When Al2InP2As (Cm, no. 8) is calculated with GFN1-xTB (tight binding), the bulk modulus B is 66 GPa.

We ran LDA on a (0 0 1) slab of HfGeO4 (I4_1/a, no. 88) (thickness t = 7.8 Å) and found that its CBM depth below vacuum is 4.14 eV.

We ran LAK on a (11-20) slab of MgZnSe2 (R3m, no. 160) (thickness t = 8.3 Å) (remark: doubtful: it includes the strain energy of another functional's geometry) and found that its surface energy is 0.49 J/m^2.

When an ultrathin sheet of Sn3GeS4Se4 (P3m1, no. 156) (2-layer-thick film) is calculated with LDA, the electron effective mass is 0.34 m_e.

We ran PBE+rVV10L on a neutral W vacancy in TiWBSe (P-6m2) (32-atom cell, from the pure elements) (remark: doubtful: it includes the strain energy of another functional's geometry) and found that its formation enthalpy is 0.82 eV.

When a (0 1 0) slab of TiSi (Cmmm, no. 65) (thickness t = 6.2 Å) is calculated with PBEsol, the average nearest-neighbor distance ⟨d_NN⟩ is 2.617 Å, the distance between the top and bottom atomic planes of the slab is 4.114 Å and the shortest nearest-neighbor distance is 2.616 Å.

When a (0 1 0) slab of AlTaO4 (C2/c, no. 15) (thickness t = 15.0 Å) is calculated with HSE06@PBE, the CBM depth below vacuum is 3.18 eV.

We ran PBEsol on a thin (0001)-oriented layer of Zr (around 13 angstroms thick, outermost zirconium swapped out for niobium) and found that its average nearest-neighbor distance ⟨d_NN⟩ is 2.972 Å, its out-of-plane distance between the outermost atoms is 9.746 Å and its distance from a substituted site to the nearest host atom in the film is 2.919 Å.

When the Sb_Si defect (site 2 of 2) in alpha-Si3N4 (on 1 of 12 sublattice sites) is calculated with PET-OMat-S (machine-learned potential), the energy of substitution is 6.34 eV.

We ran HSE06 on a (0 0 1) slab of Li4NF (I4_1/a, no. 88) (thickness t = 4.9 Å) and found that its computed VBM–CBM gap is 1.51 eV.

We ran HSE06 on a sheet of BiSb3Se3Te3 (Cm) (2 layers) and found that its computed minimum direct energy gap is 0.628 eV.

We ran PBE on a (0 0 1) slab of C49 TiSi2 (thickness t = 3.6 Å) and found that its density of states N(E) averaged over approximately E_F ± 0.2 eV is 0.752 states/eV per atom.

We ran PBEsol on a (1 0 0) slab of HfSiSe (P4/nmm, no. 129) (thickness t = 7.2 Å) and found that its valence band maximum below the vacuum level is 4.62 eV.

When Ge5Si2C (P3m1) is calculated with r2SCAN, the density of states N(E) averaged over approximately E_F ± 0.4 eV is 0.079 states/eV per atom.

We ran PBE on a (1 0 0) slab of TiTaGe2Si2 (C2, no. 5) (thickness t = 4.3 Å) and found that its surface energy is 1.30 J/m^2.

We ran PBE+D3 on Bi3SbS4Br4 (Pm, no. 6) and found that its electron effective mass is 0.38 m_e.

We ran PBE on a (1 0 0) slab of TiVO4 (Cmmm, no. 65) (thickness t = 9.8 Å) and found that its density of states N(E) averaged over approximately E_F ± 0.2 eV is 0.336 states/eV per atom, its DOS spin polarization near E_F is 98.04 % and its largest on-site spin moment is 0.990 Bohr magnetons.

When SrMgO4 (P21/c) is calculated with PBEsol, the density is 4.101 g cm⁻³, the average nearest-neighbor distance ⟨d_NN⟩ is 1.730 Å, the lattice constant a is 5.130 Å, the length of lattice vector b is 4.932 Å, the lattice constant c is 5.634 Å and the interaxial angle β in the conventional cell is 92.00 °.

We ran r2SCAN on the Ge_Sb defect in Al3InSb4 (P-43m, no. 215) (x_Ge = 12.5%) and found that its lattice constant a is 6.216 Å, its average of the 4 shortest interatomic distances from the doping site is 2.534 Å and its ΔV_atom/V_atom is -2.661 %.

We ran HSE03 on an ultrathin sheet of InGaTe2 (P6_3mc, no. 186) (3-layer-thick film) and found that its computed minimum direct energy gap is 1.211 eV.

When the neutral V_Zr defect in cubic Laves phase ZrZn2 (Zn-rich environment, 24 atoms per supercell) is calculated with PBEsol, the formation enthalpy is 0.89 eV.

We ran EAM (force field) on FeCo2Pd2 (C2/m) and found that its minimum optical phonon frequency ω_min at the Γ point (imaginary modes negative) is 103.5 cm⁻¹.

We ran r2SCAN+rVV10 on an ultrathin sheet of ZrNI (R-3m, no. 166) (2-layer-thick film) and found that its hole conductivity effective mass (directional harmonic mean) is 0.493 m_e.

When a (0 1 0) slab of SnGeSi4 (Imm2, no. 44) (H-capped slab of thickness 4.0 Å) is calculated with LDA, the valence band maximum below the vacuum level is 4.94 eV.

When the (100) surface of RuCuAl4 (P21/m) (8.2 Å film) is calculated with SevenNet-l3i5 (machine-learned potential), the surface energy is 1.45 J/m^2.

We ran optB88-vdW on the As_S defect (next to 2 Sn and 1 Ta) in TaSnS2Se2 (Pm, no. 6) (on 1 of 8 sublattice sites) (remark: doubtful: it includes the strain energy of another functional's geometry) and found that its energy of substitution is 1.52 eV.

We ran PBEsol on the Nb_Sn defect (3-fold site) in Sn2CGe (R3m, no. 160) (on 1 of 14 sublattice sites) and found that its lattice constant a is 3.852 Å, its lattice constant c is 19.93 Å, its average of the 3 shortest interatomic distances from the doping site is 2.150 Å and its ΔV_atom/V_atom is -2.027 %.

When Zn2STe (P3m1) is calculated with PBE, the lattice constant a is 4.111 Å, the lattice constant c is 6.755 Å, the density is 4.878 g cm⁻³, the average nearest-neighbor distance ⟨d_NN⟩ is 2.442 Å and the mean bond length at the S site for 4-fold coordination is 2.438 Å.

When Mg3SSe2 (I-4m2, no. 119) is calculated with PBE+D3(BJ) (remark: doubtful: it includes the strain energy of another functional's geometry), the E_f is -1.26 eV per atom.

We ran HSE06@PBE on a sheet of PbSe (Cmcm) (2 layers) and found that its computed minimum direct energy gap is 1.569 eV. Measurements on bulk PbSe (rocksalt, Fm-3m) find a smallest direct gap of 0.29 eV (300 K, direct).

When the (110) surface of HfZrNbN3 (I4mm) (4.5 Å film) is calculated with r2SCAN, the vacuum work function is 2.81 eV.

When a (1 1 0) slab of LiRhAl2 (Fm-3m, no. 225) (thickness t = 8.5 Å) is calculated with PBE (remark: doubtful: it includes the strain energy of another functional's geometry), the surface energy is 1.23 J/m^2.